DFT results

Q: What does RPBE on rescaled r²SCAN geometries give for He trapped at a vacancy of N in TaN (P-6m2) (He next to 2 N and 4 Ta, including the vacancy's formation, He taken from He gas, removed N referred to the pure element) (remark: not checked against measurements)?
A: The solution energy E_sol excluding zero-point energy is 7.92 eV and the E_sol incl. r2SCAN ZPE is 8.01 eV.

Q: What does r²SCAN-D4//PBE0-D3(BJ) give for the gas-phase reaction V(iBu)Cl3 → VCl3 + iBu?
A: The bond dissociation energy at 298 K (as an enthalpy) is 185.5 kJ/mol.

Q: What does harmonic transition-state theory on rev-vdW-DF2 give for the H-transfer step from adsorbed CHCHCHCHCHCHCCH to the Cu(111) surface, CHCHCHCHCHCHCCH* → CHCHCHCHCHCHCC* + H* (remark: this method missed its lab check on barriers)?
A: The base-10 logarithm of the forward reaction rate constant in s⁻¹ at 200 °C is 0.6, the base-10 logarithm of the forward reaction rate constant in s⁻¹ at 300 °C is 2.9, the base-10 logarithm of the forward reaction rate constant in s⁻¹ at 400 °C is 4.5 and the log10 of the reverse rate constant in s⁻¹ at 300 °C, per site at unit coverages is 4.6.

Task: estimate the harmonic transition-state theory on r²SCAN+rVV10//rev-vdW-DF2 result for the I-transfer step from adsorbed CH3I to the Co(0001) surface, CH3I* → CH3* + I* (remark: the same calculation in rev-vdW-DF2 missed its lab check on barriers).
Answer: base-10 logarithm of the forward reaction rate constant in s⁻¹ at 200 °C 12.0, base-10 logarithm of the forward reaction rate constant in s⁻¹ at 300 °C 12.3, base-10 logarithm of the forward reaction rate constant in s⁻¹ at 400 °C 12.6, log10 of the reverse rate constant in s⁻¹ at 300 °C, per site at unit coverages -3.2 and log10 of the reactive sticking coefficient at 300 °C 0.0

Q: What does ωB97X-D3(BJ) give for gaseous SiH2(OSiMe3) (name: dihydrido(trimethylsiloxo)silicon)?
A: The distance from the silicon centre to a ligand hydrogen atom is 1.492 angstrom, the distance from the silicon centre to a ligand oxygen atom is 1.634 angstrom, the H-Si-H angle (at the central atom) is 110 degrees, the smallest H-Si-O angle (at the central atom) is 108 degrees and the largest H-Si-O angle (at the central atom) is 110 degrees.

Q: What does r2SCAN give for a Hg dopant on a Si site (Hg_Si) in low quartz (silica) (q = -2) (remark: such values missed their lab check; the frozen core may make Si's shifts 10 to 20% too large)?
A: The initial-state shift in Si 2p core-electron binding energy (ΔCEBE) from its perfect-crystal value, for a single atom 3.1 Å from the defect center is -2.29 eV, the mean initial-state Si 2p binding energy shift of 2 atoms at 3.2 Å from the defect centre, relative to the pristine crystal is -2.45 eV and the initial-state shift in Si 2p core-electron binding energy (ΔCEBE) from its perfect-crystal value, for a single atom 3.4 Å from the defect center is -2.65 eV.

Q: What does CCSD(T)//ωB97X-D3(BJ) give for gaseous ZrCl2Br (name: bromodichlorozirconium) (remark: not checked against measurements)?
A: The IP_ad is 7.82 eV and the electron affinity (vertical) is 1.40 eV.

Q: What does RPBE//rev-vdW-DF2 give for CH on Al-terminated theta-CuAl2(001) (supercell area of 1.46 nm²) (remark: not checked against measurements)?
A: The average formation energy per adsorbed species at 0.7 per square nanometre, relative to CH4 and H2 in the gas phase is 0.98 eV.

Task: estimate the r2SCAN result for an O atom (bonded to 2 In and 2 Zn at 1.95 to 2.44 Å) in amorphous In-Ga-Zn-O (In:Ga:Zn = 3:1:2) (undefected host, quenched structure no. 3) (remark: such values missed their lab check; a learned potential made the glass).
Answer: ¹⁷O C_Q 2.82 MHz and ηQ 0.61

Q: What does r²SCAN+rVV10 give for an adsorbed iridium cluster of 6 atoms on clean α-MoO3(010) (lowest-energy 3D or upright configuration)?
A: The minimum intra-cluster Ir-Ir bond length is 2.33 angstrom, the shortest bond length to surface O is 1.88 angstrom, the net Bader charge of the cluster is 1.86 e, the cluster-projected net spin moment, Hirshfeld scheme is 0.7 μ_B and the adhesion energy of the cluster to the support, without cluster relaxation energy (positive = attractive) is 6.33 eV.

Q: What does r²SCAN+rVV10 give for polar orthorhombic (Pca21) ZrO2 with In on 12.5% of the cation sites and Nb on 12.5% of the cation sites (stress-free, one quasi-random Zr24In4Nb4O64 cell, uniform polarization reversal with oxygen crossing the cation planes, through Pbcm)?
A: The average volume per cation in the transition-state structure is 32.98 Å³ and the theoretical electronic band gap (at the transition state) is 3.59 eV.

Task: estimate the PBEsol with a finer k-mesh on r²SCAN+rVV10 geometries result for a ferroelectric Pca2_1 Hf0.5Zr0.5O2(001) film sandwiched between W(110) electrodes under short-circuit conditions (8 cation planes thick, ordered alloy, bcc W strained to fit the film, abrupt single-domain model, polarization counted from cubic fluorite, with 1/2 O removed and 1/2 F added for each outermost cation at its top interface, polarized toward the top interface) (remark: not checked against measurements; includes any change in the interface's reconstruction).
Answer: energy change from the stoichiometric interface (relative to O2 and F2 at 0 K, uncorrected) 0.41 eV per O replaced

Task: estimate the ωB97X-D3(BJ) result for the gas-phase reaction MoCl5 + SiH(NH2)3 → MoHCl4 + SiCl(NH2)3 (second reactant: a molecular model of a hydride on nitride; surface modeled: silicon nitride).
Answer: Δ‡S at 298 K and 1 bar (doublet PES, referenced to separated reactants) -193.2 J/(mol K) and ΔE_ZPE (doublet TS minus separated reactants) 4.4 kJ/mol

Q: What does optB88-vdW//rev-vdW-DF2 give for the reaction Ir(acac)* + H* → Ir* + Hacac* on Ir(111) (Hacac: acetylacetone (enol), acac: acetylacetonate) (remark: the same calculation in rev-vdW-DF2 missed its lab check; only an estimate, as no saddle converged)?
A: The activation energy relative to the separately adsorbed reactants is 1.55 eV.

Q: What does HSE06-D3(BJ)//r²SCAN+rVV10 give for the reaction GeCl2(g) + H* → GeHCl2* (insertion in a surface bond) at a surface Ge atom next to Si on H-covered Si(001)-2×1 (2.36 nm² cell) (remark: not checked against measurements)?
A: The energy barrier relative to the adsorbed reactants is 1.21 eV, the transition-state energy relative to the separated reactants is 0.44 eV, the reverse activation energy is 1.72 eV and the overall energy barrier (largest rise from any state to a subsequent one) is 1.21 eV.

Task: estimate the r²SCAN+rVV10 result for a free-standing (101) slab of tetragonal (P42/nmc) HfO2 with 5 cation layers (indices based on a 3.6 × 3.6 × 5.2 Å unit cell, F substituted for 4 O per 45 Å² on each face, 2 F per O removed) (remark: not checked against measurements; it may have no barrier to the lower form; only metastable).
Answer: interlayer spacing between cation layers 1 and 2 (numbered from the surface, averaged over both faces) 3.320 angstrom and interlayer spacing between cation layers 2 and 3 (numbered from the surface, averaged over both faces) 2.957 angstrom

Q: What does HSE06 on r²SCAN geometries give for an O atom (bonded to 1 Ga and 2 Zn; 2.69 Å from the defect) at interstitial H (charge -1; as a hydroxyl; nearest metals Ga at 2.3 Å, Zn at 2.5 Å, Ga at 2.8 Å, Zn at 2.8 Å and Ga at 2.9 Å) in amorphous In-Ga-Zn-O (In:Ga:Zn = 1:3:2) (remark: such values missed their lab check; a learned potential made the glass; metals trap two of the electrons, and in HSE06 such forms are almost never as stable as charge +1)?
A: The ¹⁷O C_Q is 5.98 MHz.

Q: What does transition-state theory on HSE06-D3(BJ)//r²SCAN+rVV10 give for the reaction aniline → NHPh* + H* (by N-H scission, opening one of the surface's Si-Si bonds) on Si(100)-(2×1), with one OH and one H on each dimer, and every OH on the same side of the row (1.18 nm² cell, gas at 10 Pa) (remark: r2SCAN+rVV10 missed its lab check on sticking probabilities; the product can fall back, so it assumes a further step that takes 1 s; the saddle covers only part of the step)?
A: The log₁₀ of the net reaction rate per surface site (s⁻¹) at 150 °C, side reactions ignored is -6.3, the log₁₀ of the net reaction rate per surface site (s⁻¹) at 250 °C, side reactions ignored is -5.9, the log₁₀ of the net reaction rate per surface site (s⁻¹) at 350 °C, side reactions ignored is -7.0 and the log₁₀ of the net reaction rate per surface site (s⁻¹) at 450 °C, side reactions ignored is -7.9.

Task: estimate the HSE06 result for wurtzite-structure AlN with 33.3% of its cation sites occupied by Sb (0 GPa, Al32Sb16N48 quasirandom supercell, single configuration) (remark: the same calculation in r2SCAN+rVV10 missed its lab check).
Answer: optical dielectric constant normal to the c-axis 7.71 and out-of-plane optical dielectric constant (parallel to c) 7.27

Q: What does r²SCAN+rVV10 give for one Ar atom in non-crystalline Si3N4 (static geometry at the minimum-energy site of one simulation cell, centre 2.69 Å from the closest atom of the guest-free glass, closest contact Ar···N = 2.77 Å) (remark: a learned potential made the glass)?
A: The harmonic wavenumber ν̃ of the highest-frequency guest mode in a rigid glass matrix is 240 cm-1, the 2nd highest harmonic eigenfrequency of the guest with the glass immobilised is 200 cm-1 and the 3rd highest harmonic frequency of the guest (host atoms fixed) is 110 cm-1.

Task: estimate the LDA result for NaCl-type AlN with 12.5% Mg and 12.5% Ti substitution on the cation sublattice (0 GPa, Al36Mg6Ti6N48 quasirandom supercell, single configuration) (remark: the same calculation in HSE06 missed its lab check).
Answer: theoretical electronic band gap (counting any defect levels) 1.06 eV

Q: What does LC-ωPBE-D3(BJ)/SMD//B3LYP-D4 give for the HF-assisted SiF3-N(SiH3)2 + H2O reaction (aqueous Si–N cleavage, silicon nitride cluster model) (3 added explicit waters, c(etchant) = 1 mol/L, along the associative path) (remark: this method missed its lab check; in ωB97M-V/SMD it lies below a neighboring minimum, so is no barrier from that side)?
A: The G(TS4) − G(separated reactants) for H transfer at 25 °C is -23.7 kJ/mol.

Task: estimate the PBEsol on rescaled r²SCAN geometries result for a freestanding (110) thin film (t = 1.88 nm) of cubic scandium trialuminide (No. 221) (atomic layers: 13, termination: Al on both faces) (remark: not checked against measurements).
Answer: per-atom excess energy E_exc vs. bulk (0 K, extra atoms vs. Al metal) 0.159 eV/atom and excess energy normalised by nominal surface area (T = 0 K, extra atoms referred to aluminum metal) 1.41 J/m^2

Task: estimate the r²SCAN-D4//ωB97X-D3(BJ) result for the gas-phase dissociative electron attachment e⁻ + Ta(NtBu)(NMe2) → Ta(NMe2) + NtBu⁻ (remark: not checked against measurements).
Answer: reaction threshold energy from thermochemistry at 0 K 5.48 eV